DFT results

InSb(1 1 1) surface (space group F-43m), 18.9 Å slab with stepped termination, surface cell a = 9.27 Å, b = 9.27 Å, γ = 60°, one of its two surfaces, Sb site at depth 1.10 Å from the outermost atom by r²SCAN (remark: may depend on the slab's thickness) => Bader charge -0.38 e, nearest Sb–In separation 2.834 Å